First-principles data

Task: estimate the HISS result for Ge_db + H (site back-bonded to three Ge) near the interface of a GeO2 film on a Ge(110) substrate (0.9 Å into the Ge from interface 1) (remark: one site in one model; shallow levels aren't counted; a lower structure may be missing).
Answer: q for all EF within the Ge band gap 0.00 e